Calculated properties

With r2SCAN, we obtain for an In atom (bonded to 6 O at 2.10 to 2.30 Å) in amorphous 2:1:3 indium-gallium-zinc oxide (defect-free, quenched sample 5) (remark: such values missed their lab check, which had only other elements; a learned potential made the glass) a quadrupole coupling C_Q of ¹¹⁵In of -183 MHz and a field-gradient asymmetry η of 0.72.
With r2SCAN+rVV10, we obtain for the reaction NH2* + aniline → NHPh* + NH3 (surface group's replacement) on β-Si3N4(0001) with 6.0 NH2 and 6.0 NH per nm² (1.50 nm² cell) (remark: not checked against measurements) an adsorption energy before reaction (negative if bound) of -0.60 eV, a reaction energy (from the separated reactants to the separated products) of 0.16 eV, a reaction energy (from the separated reactants to the separated products, at the best site found) of -0.28 eV, a reaction energy (from the separated reactants to the adsorbed products, before desorption) of -0.11 eV and a desorption energy of the gaseous product of 0.27 eV.
Calculations on the complex formed by an aluminum atom occupying a zirconium lattice site and a fluorine atom occupying an oxygen lattice site (AlZr–FO) in HfZrO$_4$ in Pc, monoclinic (polar orthorhombic phase, Hf and Zr in alternate (001) planes, charge +1, spin 1/2, on the O site with 2 Hf and 1 Zr at a mean 2.11 Å, about C1 symmetry, nucleus: O with 1 Al at 1.97 Å, 1 Zr at 2.08 Å, 1 Hf at 2.23 Å and 1 O at 2.27 Å, 2.27 Å from the atom with the most spin) with HSE06 (remark: a lower, rearranged state exists) yield a net p spin on the atom (in its PAW sphere) of 0.218 electrons.
With RPBE//rev-vdW-DF2, we obtain for CH$_3$CH(CH$_3$)OH* → CH$_3$CH(CH$_3$)O* + H* on Ru(0001) precovered with 9.8 CO/nm² (1.02 nm² cell) (remark: the barrier may be too high, as the path starts above the reactants' lowest state; the reactant is unbound in this method, so this means little) an activation barrier from the adsorbed reactant of 1.30 eV.
With DD-PBE0 on HSE06 geometries, we obtain for the complex formed by substitutional bismuth and substitutional platinum (BiSi–PtSi) in c-Si (charge 0, spin 1/2, about Cs symmetry, nucleus: Si with 3 Si at 2.34 Å and 1 Bi at 2.62 Å, 4.34 Å from the atom with the most spin, mean of 2 alike) (remark: the ground state is unsure) a net spin on the atom (in its Voronoi cell) of 0.041 electrons.
Calculations on a sodium atom occupying an aluminum lattice site (NaAl) in α-Al$_2$O$_3$ in R-3c, rhombohedral (net spin 2 μB at charge 0 and 1 μB at charge -1) with HSE06 + one-dimensional multiphonon theory (remark: the carrier changes its orbital on the way; from an extrapolated curve; near or past the s-wave limit, so it only shows fast capture; such values missed their lab check badly, and real capture can be far faster) yield a direct multiphonon capture cross-section at 300 K (hole capture at charge -1) of 1.1e-13 cm², a direct multiphonon capture cross-section at 150 K (hole capture at charge -1) of 2.2e-13 cm², a direct multiphonon capture cross-section at 450 K (hole capture at charge -1) of 6.5e-14 cm², a direct multiphonon capture coefficient at 300 K (hole capture at charge -1) of 8.5e-07 cm³/s and an activation energy of the capture cross-section near 300 K (hole capture at charge -1) of -0.03 eV.
With HISS, we obtain for interstitial O near the a-SiO$_2$/a-InGaZnO$_4$ interface (model 2) (0.4 Å into the amorphous SiO2 from interface 2, bonded to 2 O at charge +2, bonded to 1 Si + 2 Zn at charge -2) (remark: one site in one model; the same calculation in HSE06 missed its lab check) a transition level above valence band of amorphous InGaZnO4 (+2/+1) of 1.74 eV and a transition level above valence band of amorphous InGaZnO4 (+1/0) of 1.73 eV.
Calculations on the band of the S-H stretch of SH bonded to Hf (one mode per cell) at the reacting site after the step O-HfBr3* + H2S → O-HfBr2(SH)* + HBr (earlier: HfBr4 binds at O-H and loses Br as HBr) on α-cristobalite SiO$_2$(101) with a single-silanol density of 4.9 nm⁻² (1.6 nm² cell) with PBEsol (remark: the product may have lower forms) yield a mean length of the stretching bonds of 1.359 Å.
Calculations on an O atom (bonded to 3 Ga; 3.99 Å from the defect) at interstitial H (charge -1; as a hydroxyl; nearest metals Ga at 2.3 Å, Ga at 2.3 Å, Zn at 3.0 Å, Ga at 3.0 Å and Ga at 3.1 Å) in gallium zinc oxide (amorphous, 5 Ga per 1 Zn) with LAK on r2SCAN geometries (remark: such values missed their lab check; a learned potential made the glass; the structure isn't a minimum in HSE06; metals trap two of the electrons) yield a quadrupole coupling C_Q of ¹⁷O of 3.79 MHz.
With DD-PBE0 on HSE06 geometries, we obtain for Hf on Al's site next to Mg on Al's site in wurtzite AlN in P63mc (charge +1, spin 1/2, about Cs symmetry, nucleus: Mg with 4 N at 1.99 to 2.18 Å, part of the defect, 2.18 Å from the atom with the most spin) a quadrupole coupling eQVzz/h of ²⁵Mg of 18.9 MHz and a net spin on the atom (in its Voronoi cell) of 0.028 electrons.
With PBEsol, we obtain for Pb at the coincidence interface of Cu(111) with β-Si3N4(0001) (one solute atom per 0.50 nm², matched at 9:1 surface cells, rotated by 0°, Si3N4 strained by -0.3% and -0.3%) (remark: not checked against measurements; an idealized interface, with no sites tried inside the Si3N4) a segregation energy from a substitutional site in bulk Cu (negative if bound) (most stable site) of -0.83 eV.
Calculations on an ordered monolayer of the phosphonic acid C11H26NO3P (R-PO(OH)2 → RPO3H* + ½ H2, R = 11-aminoundecyl) on bare Cu(100) with optB88-vdW on rev-vdW-DF2 geometries (remark: not checked against measurements; a small difference, which magnifies errors; at one density or more, a proton has passed between the heads, so the equation gives their average form) yield a reaction energy per added molecule (on going from 4.51 to 5.26 per nm², negative if favourable) of -3.1 eV.